DFT results

When Nb₂Mo₂C₃ [C2/m] is calculated with r2SCAN meta-GGA, the calculated electronic band gap is 0.00 eV.
We ran r2SCAN meta-GGA on a (102) slab of B₄As₃P [I4̄2m] and found that its surface energy per unit area is 1.70 J m-2.
We ran HSE06 hybrid DFT on Na₂BaBi₃TcO₁₃ [P3̄] and found that its calculated direct gap Eg^dir is 2.72 eV and its calculated Eg (with SOC) is 2.70 eV.
When In₃SbO₆ [R3̄] is calculated with r2SCAN meta-GGA, the shear elastic modulus is 23 GPa and the elastic modulus (E) is 56 GPa.
We ran r²SCAN+rVV10 on a neutral vacant N site in CaInN [P4/nmm] and found that its change in total cell magnetization due to one vacancy is 0.00 μB.
When La₇MgMn₄Fe₃O₂₄ [R3] (ion: O, by: vacancy, directions: 3) is calculated with a search for hops corrected in HSE06 (with a learned potential, which alone relaxed some or all structures) (remark: here with no correction for the supercell's size), the activation energy for oxygen migration in all three dimensions by the vacancy mechanism, calculated with HSE06 is 0.68 eV.
We ran r2SCAN meta-GGA on a (010) slab of CuZn₂GaTe₄ [Pmn2₁] and found that its surface energy per unit area is 0.28 J m-2.
When a neutral vacant O site in betaII-Li₂CoSiO₄ (O-rich conditions) is calculated with r²SCAN+U, the formation energy E_f is 5.89 eV.
We ran r2SCAN meta-GGA on Os5ZnAl7 [I4mm] and found that its incompressibility is 212 GPa.
We ran r2SCAN meta-GGA on Re2B3 [R-3m] and found that its net magnetization is 0.00 μ_B/atom.
We ran r2SCAN meta-GGA on Ca₆CrRuN₆ [R3] (remark: the magnetic order is undecided) and found that its maximum atomic magnetic moment μ_max is 0.44 μB, its magnetisation μ0M is 0.00 T, its unsigned degree of spin polarisation at EF is 99 % and its energy of the lowest non-ferromagnetic order relative to the ferromagnetic state is 1 meV per magnetic atom.
We ran r2SCAN meta-GGA on Zr₂₆Ni₂₇Sn₂₆Sb [F4̄3m] and found that its ΔHf is -0.71 eV/atom.